DFT results

formula	symmetry	system	theory	remark	result
In1 Rh3 Se2 Sn1	R-3m	holes	HSE06+SOC	-	S (900 K, doping 1e+18 cm⁻³) -20 uV/K; S (900 K, doping 1e+19 cm⁻³) -19 uV/K; S (900 K, doping 1e+20 cm⁻³) -13 uV/K; S (900 K, doping 1e+21 cm⁻³) 43 uV/K
indium(II) sulfide	P63/mmc	temperature: 300 K	r²SCAN+rVV10	-	median phonon mean free path for heat conduction 68 nm; median group speed of heat-conducting phonon modes 1.8 km s⁻¹; τ_median of heat-conducting phonons 36 ps
Ca2 F2 S1	P-3m1	-	r2SCAN	-	u_rms of Ca along c at 298 K 0.081 Å; rms vibrational amplitude of calcium in a direction perpendicular to c at 298 K 0.085 Å; u_rms of S along c at 298 K 0.082 Å; rms vibrational amplitude of sulfur in a direction perpendicular to c at 298 K 0.082 Å; u_rms of F along c at 298 K 0.091 Å; rms vibrational amplitude of fluorine in a direction perpendicular to c at 298 K 0.105 Å
Hf1 Ni4 Sb4 Zr2	I-42m	temperature: 600 K	r2SCAN	-	grain-interior phonon thermal conductivity parallel to a at 100 nm grain size 2.7 W/(m K); κ_L ∥ b (within one 100 nm grain) 2.7 W/(m K); lattice thermal conductivity along the c axis within a single 100 nm grain 2.8 W/(m K)
Co1 Ho2 In8	P4/mmm	-	r2SCAN	-	maximum phonon frequency 201 1/cm; centroid of the phonon DOS 109 1/cm; Debye temperature from the first moment of the phonon density of states 209 K; width of the largest phonon bandgap 0 1/cm; zero-point energy 20.2 meV/atom; gravimetric heat capacity at constant volume (298 K) 0.205 J/(g K)
Cr2 Mn1 S1 Se3	Cm	temperature: 600 K	r2SCAN	-	v_median of heat carriers along the axis of smallest κ 1.6 km s⁻¹; median heat-carrier lifetime in the least thermally conductive direction 5.2 ps
Al3 Ge2 O14 Sb1 Sr3	P321	holes	r²SCAN+SOC	The holes are so heavy that they may hop rather than move in bands, which the calculation assumes	S (600 K, doping 1e+18 cm⁻³) 814 uV/K; S (600 K, doping 1e+19 cm⁻³) 616 uV/K; S (600 K, doping 1e+20 cm⁻³) 417 uV/K; S (600 K, doping 1e+21 cm⁻³) 221 uV/K
YScN2	R-3m	-	r2SCAN	-	vibrational Helmholtz free energy at 50 K 61 meV/atom; vibrational Helmholtz free energy at 100 K 60 meV/atom; vibrational Helmholtz free energy at 200 K 53 meV/atom; vibrational Helmholtz free energy at 298 K 37 meV/atom; vibrational Helmholtz free energy at 600 K -47 meV/atom; vibrational Helmholtz free energy at 1000 K -216 meV/atom
zirconium phosphite	P-3m1	-	r²SCAN+rVV10	has imaginary modes; without LO-TO splitting	ω_max(Γ) 2529 1/cm
Ag1 Ca1 F6 Sc1	P42nm	holes	HSE06+SOC	The holes are so heavy that they may hop rather than move in bands, which the calculation assumes	S (300 K, doping 1e+18 cm⁻³) 813 uV/K; S (300 K, doping 1e+19 cm⁻³) 614 uV/K; S (300 K, doping 1e+20 cm⁻³) 416 uV/K; S (300 K, doping 1e+21 cm⁻³) 212 uV/K
sigma-Ni2P2O7	P21/c	-	r²SCAN+U	-	one-dimensional rms displacement of Ni atoms at 298 K 0.074 Å; one-dimensional rms displacement of P atoms at 298 K 0.061 Å; one-dimensional rms displacement of O atoms at 298 K 0.089 Å
Fe2 O3 Pr2 S2	I4/mmm	-	HSE06	-	electronic contribution to the dielectric constant 5.58; optical index n 2.36; Δn 0.150; sub-gap reflectivity R 0.164; high-frequency polarizability α_∞ 20.8 Å³ per formula unit
Au1 In5 Te8	C2	temperature: 600 K	r²SCAN+rVV10	-	phonon thermal conductivity 0.43 W/(m K); κ_lat without phonon-isotope scattering 0.44 W/(m K); lattice thermal conductivity at a grain size of 100 nm 0.37 W/(m K); lattice thermal diffusivity 0.37 mm²/s; volumetric heat capacity at constant volume 1.19 MJ/(m³ K); anharmonic phonon linewidth as a percentage of phonon frequency (weighted by heat capacity) 6.1
Mg5Ni3O8	R-3m	-	HSE06	-	electronic contribution to the dielectric constant 3.57; optical index n 1.89; Δn 0.013; sub-gap reflectivity R 0.095; high-frequency polarizability α_∞ 16.3 Å³ per formula unit
ordered Ge0.5Si0.5	Pmma	-	r2SCAN	-	Froehlich coupling parameter of the electron polaron 0.002; e⁻ polaron binding energy 0.029 meV; electron polaron effective mass 0.45 m_0; hole Fröhlich coupling constant 0.001; stabilisation energy of the hole polaron 0.017 meV; polaron mass for holes 0.17 m_0
Ba3 In1 La1 Se6	R-3c	-	r²SCAN+rVV10	-	mean force-constant self-term for Ba 59 N/m; mean force-constant self-term for La 118 N/m; mean force-constant self-term for In 100 N/m; mean force-constant self-term for Se 77 N/m